DFT results

Task: estimate the rev-vdW-DF2 result for Pt atom on Si-terminated PtSi(011) with axes b < a < c and an existing Pt coverage of 12.7 nm⁻² (slab area 1.58 × 10⁻¹⁴ cm² per cell) (remark: the surface itself rearranges; the layer rearranges into a lower form than its reference; the layer has a lower arrangement that the search missed; the layer is metastable).
Answer: minimum adsorbate–surface Pt–Si distance 2.37 Å and shortest adsorbate-surface Pt-Pt bond length 2.62 Å